r2SCAN+rVV10 gives an isolated Co adatom on Ta(110) whose top layer contains Bi at a fraction of 1/4 (remark: probably depends on the cell's size; functionals disagree on its spin; the added element's arrangement is assumed) a closest Ta separation at the diffusion saddle point (lowest-barrier hop) of 2.32 Å, a zTS − z_top(clean) for the lowest-barrier hop of 1.14 Å, a Bader charge in the transition state (TS) of the easiest hop of -0.31 e and an abs(ms) of the adatom from Hirshfeld partitioning, saddle point of the lowest-barrier hop of 1.80 μB.

r2SCAN predicts that an O atom (bonded to 2 In and 2 Zn; 2.29 Å from the defect) at an O vacancy (charge +2; the missing O was bonded to 4 Zn; nearest metals Zn at 2.3 Å, Zn at 2.4 Å, Zn at 2.4 Å, Zn at 3.3 Å and Zn at 3.4 Å) in am-InGaZnO₄ (remark: not checked against measurements; a learned potential made the glass; without the cell's charged background, about 0.2 eV higher per unit of positive charge; with the core hole its sign may differ) has an initial-state O 1s core-level shift (CLS) from the mean O binding energy in the defect-free film of 0.29 eV and an initial-state ΔBE(O 1s) vs. the same atom without the defect of 0.67 eV.

r2SCAN+rVV10 with HSE06 band edges gives substitutional scandium on the arsenic site (ScAs) in alpha-As₂Se₃ (4e site, 3-fold Se coordination, ⟨d⟩ = 2.42 Å) (remark: a further charge may be stable) a lowest stable defect charge state of -1 e.

LAK on r2SCAN geometries predicts that a Zn atom (bonded to 4 O; 3.66 Å from the defect) at an O vacancy holding two H (charge 0; as two H on metals; the missing O was bonded to 4 Zn; nearest metals Zn at 1.9 Å, Zn at 1.9 Å, Zn at 2.3 Å, Zn at 2.4 Å and Zn at 3.1 Å) in amorphous ternary oxide containing indium and zinc in a mole ratio of 1 to 5 (remark: such values missed their lab check; a learned potential made the glass) has a ⁶⁷Zn quadrupolar coupling constant C_Q of 16.1 MHz.

r2SCAN gives an O atom (bonded to 2 In and 1 Zn; to 2 In and 2 Zn without the defect; 2.98 Å from the defect) at an O vacancy holding one H (charge +1; as H on metal; the missing O was bonded to 1 In and 2 Zn; nearest metals Zn at 1.9 Å, Zn at 2.0 Å, In at 2.3 Å, Zn at 2.8 Å and Zn at 3.1 Å) in amorphous In-Ga-Zn oxide (In:Ga:Zn = 5:1:6) (remark: such values missed their lab check; a learned potential made the glass; includes a lasting rearrangement of the glass; the sign means little, as η is near 1) a C_Q(¹⁷O) of 4.42 MHz and a η (EFG) of 0.93.

PBEsol predicts that a single tin adatom on the hydrogen-terminated (111) surface of silicon (one hydrogen atom per top-layer atom) (remark: the same calculation in r2SCAN+rVV10 missed its lab check on metal adatoms; it has partly or wholly broken a bond of the surface) has an adatom binding energy relative to the free atom (negative = bound) of -1.773 eV.

r2SCAN+rVV10 gives (010)-oriented α-phase MoO₃ (initially adsorbate-free) with 2 Cl substituted per O removed, at 0.8 O removed per nm² (surface unit cell of 1.29 nm²) (remark: a rebuilt layer, which a real surface needn't reach; from a provisional projection; the slab may be too thin) an arithmetic mean of the Cl-Mo ICOHP over added Cl atoms bonded to 1 Mo of -4.96 eV and a mean ICOBI per Cl–Mo bond, added Cl with 1 Mo neighbors of 0.91.

transition-state theory on RPBE with r2SCAN+rVV10's prefactor gives a single adatom of Au at a step of type A (square microfacet) on Ir(111) (remark: the same calculation in r2SCAN+rVV10 missed its lab check on barriers) a rate constant k(25 °C) per path for terrace hops of 5.3e+09 s⁻¹, a rate constant k(100 °C) per path for terrace hops of 1.6e+10 s⁻¹ and a rate constant k(250 °C) per path for terrace hops of 5.6e+10 s⁻¹.

HSE06 on r2SCAN+rVV10 geometries gives rock salt AlN with Be on 25% of the cation sites and Hf on 25% of the cation sites (stress-free, one quasi-random Al24Be12Hf12N48 cell) (remark: the same calculation in r2SCAN+rVV10 missed its lab check) a total energy difference with respect to the wurtzite phase of 192.9 meV per formula unit.

transition-state theory on r2SCAN+rVV10 predicts that the reaction Ca-O + NH3 → Ca-NH2 + H-O of one molecule with one Ca-O bond in CaMgSi₂O₆ in non-crystalline form (one typical bond of length 2.36 Å, attacked Ca linked to 6 O, leaving O linked to 1 Si, 1 Mg and 1 Ca making 104° and 129° with the bond) (remark: not checked against measurements; a learned potential made the glass; other bonds change too; includes the molecule's move from another atom, where it may react more easily; the attacked bond doesn't fully break; no tunnelling or back reaction) has a log10 of the pre-exponential factor in s⁻¹ at 25 °C, including the zero-point contribution of 14.3, a log10 of the pre-exponential factor in s⁻¹ at 400 °C, including the zero-point contribution of 13.5 and a log10 of the pre-exponential factor in s⁻¹ at 900 °C, including the zero-point contribution of 13.3.

r2SCAN-D4/SMD//B3LYP-D4 predicts that Si-Si oxidation in the Si(SiH₃)F₂-SiH₃ silicon cluster model by H₂O₂(aq) (1 M etchant, +2 explicit H2O, multi-step oxidation) (remark: this method missed its lab check) has a complexation free energy at 25 °C (reactant complex minus separated reactants) of 19.7 kJ/mol, a ΔG(INT) vs. separated reactants (adduct, 25 °C) of 31.0 kJ/mol, a G(TS2) − G(separated reactants) at 25 °C (TS2: Si–O formation, Si–Si and O–O cleavage, 2 H transfers) of 40.6 kJ/mol and a Gibbs free energy change from the separated reactants to the product complex at 25 °C of -517.7 kJ/mol.

HSE06 predicts that hydrogen interstitial defect in a-In-Sn-O, In/Sn = 5/1 (155-atom model no. 6, EF = E_CBM, chemical potential from ½H₂) (remark: a learned potential made the glass; the activation energy is too high, to judge by measurements on In-Ga-Zn oxides) has an E_form,min + E_mig (long-range), charge +1 of -0.48 eV.

PBEsol on HSE06 geometries gives the cobalt interstitial (Coᵢ) in sapphire (Al₂O₃) (charge +1, spin 1, about S6 symmetry, nucleus: O with 4 Al at 1.85 to 1.98 Å, 4.64 Å from the atom with the most spin, mean of 6 alike) an isotropic ¹⁷O hyperfine constant A_iso of -0.98 MHz, an anisotropic part b of the ¹⁷O hyperfine interaction (A∥ = a_iso + 2b) of -0.22 MHz, an eQV_zz/h at the ¹⁷O nucleus of 2.23 MHz and an atomic spin population (Voronoi partitioning) of 0.002 electrons.

RPBE on rescaled r2SCAN geometries predicts that Ar at a vacancy trap on the N sublattice of hexagonal TaN in #189 (Ar with 5 Ta and 4 N neighbors) (remark: not checked against measurements; the small cell strains the interstitial, raising its energy) has a vacancy trapping energy of interstitial argon neglecting zero-point energy (positive when trapping is favorable) of 1.87 eV and a zero-point-corrected vacancy binding energy E_bind of interstitial Ar (ZPE from r2SCAN, positive when binding is favorable) of 1.89 eV.

HSE06 at r2SCAN's lattice gives Mg on In's site next to O on P's site in zinc-blende InP in F-43m (charge 0, C3v symmetry) a Mg-O bond distance at the defect in the 64-site cell with one k-point of 2.116 Å.

RPBE//rev-vdW-DF2 gives Al(N(CH3)2)3 adsorbed on Al/Ni-terminated NiAl(110) precovered with 8.5 CO per nm² (1.64 nm² surface supercell) (remark: the same calculation in rev-vdW-DF2 missed its lab check on clean surfaces; it binds differently on the clean surface) an E_ads − E_ads(clean surface), positive if weaker of 1.16 eV.

HSE06 gives a regular Si-Si bond with added N near the interface of Si4O5N2 on Si(001) (1.0 Å into the Si from interface 1) (remark: one site in one model) a net spin moment, q = 0 of 1 μB, a nearest-neighbour distance of the N atom (N–Si), q = 0 of 1.636 Å, an IAO charge of the N atom, charge state 0 of -0.98 e and a largest Hirshfeld-projected spin on any one atom, an N atom, charge state 0 of 0.33 μB.

DD-PBE0 on HSE06 geometries predicts that substitutional nickel on the lanthanum site (NiLa) in hexagonal La₂O₃ (charge -2, spin 1/2, about C1 symmetry, nucleus: Ni with 3 O at 1.94 to 2.10 Å and 2 La at 3.00 to 3.02 Å, part of the defect and with the most spin) (remark: not checked against measurements) has an eQV_zz/h for ⁶¹Ni of 48.9 MHz.

PBEsol on rescaled r2SCAN geometries predicts that interstitial O in CoSi2 in Fm-3m (most stable site, O taken from H2O with release of H2) (remark: not checked against measurements) has an energy of solution ΔE_sol (ZPE not included) of 1.64 eV and an energy of dissolution (r2SCAN ZPVE included) of 1.41 eV.

B3LYP-D4/C-PCM gives the second transition state in the aqueous cleavage of the Si-C bond of SiF3-CH2F (a cluster model of a low-k film, as made or after a plasma) by OH⁻ (3 further explicit waters, etchant at 1 mol/L, associative path; at this point: Si-O forms, Si-C breaks and H transfer) a Si–C distance to the leaving group of 2.351 Å, a magnitude of the imaginary frequency ν‡ of 1433 cm⁻¹, a r(Si–O, forming) of 1.853 Å and an angle between the forming bond and the leaving-group bond of 75 degrees.

harmonic transition-state theory on optB88-vdW//rev-vdW-DF2 predicts that CH₃CH₂OH(a) → CH₂CH₂OH(a) + H(a) on Ru(0001) precovered with 2.9 trimethylenemethane/nm² (1.02 nm² cell, tmm: trimethylenemethane) (remark: the same calculation in rev-vdW-DF2 missed its lab check on clean surfaces' barriers) has a log10 k_fwd (s⁻¹) at 200 °C of -4.9, a log10 k_fwd (s⁻¹) at 300 °C of -2.3, a log10 k_fwd (s⁻¹) at 400 °C of -0.4, a base-10 logarithm of the per-site reverse rate constant in s⁻¹ at 300 °C and unit coverages of 5.4 and a log10 of the probability of reaction per impinging gas molecule at 300 °C, provided the layer does not block it of -14.4.

RPBE on rescaled r2SCAN geometries gives a free-standing (001) slab, 2.95 nm thick, of tetragonal NbAs in #109 (thickness: 20 atomic layers, surfaces: nonequivalent, top termination: Nb, temperature: 300 K, current direction: less conductive in-plane <100>) (remark: not checked against measurements) a width-normalised ballistic conductance for a chemical potential shift of -0.2 eV of 12.0 G₀/nm, a width-normalised ballistic conductance for a chemical potential shift of -0.1 eV of 10.1 G₀/nm, a width-normalised ballistic conductance for a chemical potential shift of +0.1 eV of 5.75 G₀/nm and a width-normalised ballistic conductance for a chemical potential shift of +0.2 eV of 7.02 G₀/nm.

PBEsol on r2SCAN geometries predicts that an added Zn atom in a-SiBCN (8% H) (Fermi energy at midgap) (remark: not checked against measurements; the glass is a bond-switching model; no lower charge was tried; the guest binds to a flaw of the glass in some cells) has an energetically favoured charge state of 0.00 e.

r2SCAN predicts that an O atom (bonded to 1 In, 1 Ga and 2 Zn; 3.69 Å from the defect) at an O vacancy holding two H (charge 0; as two H on metals; the missing O was bonded to 2 In and 2 Zn; nearest metals In at 2.0 Å, Zn at 2.1 Å, Zn at 2.2 Å, In at 2.9 Å and Ga at 3.1 Å) in a-In–Ga–Zn–O with cation ratio In:Ga:Zn = 1:1:4 (remark: such values missed their lab check; a learned potential made the glass) has a C_Q(¹⁷O) of 3.03 MHz and a η (EFG) of 0.65.